Calculated properties

* H_i near HfO2/Ga-terminated GaAs(001), 2.5 Å into the GaAs from interface 2, the lower cation-terminated (001) face of GaAs against HfO2, bonded to 1 As at charge +1, bonded to 1 Ga at charge -1: r²SCAN (remark: one site in one model; one charge is only metastable; the same calculation in HSE06 missed its lab check) transition level above valence band of GaAs (+1/0) 0.89 eV
* near-interface V_As plus F for Al2O3 on Ga-terminated GaAs(001), 1.7 Å into the GaAs from interface 1, the upper cation-terminated (001) face of GaAs against Al2O3: r²SCAN (remark: one site in one model; one charge is only metastable; includes a wider rearrangement of the stack; its depth differs with its charge; the same calculation in HSE06 missed its lab check) transition level above valence band of GaAs (+2/0) -0.02 eV, transition level above valence band of GaAs (+1/0) -0.48 eV, transition level above valence band of GaAs (0/-1) 1.38 eV, transition level above valence band of GaAs (0/-2) 0.87 eV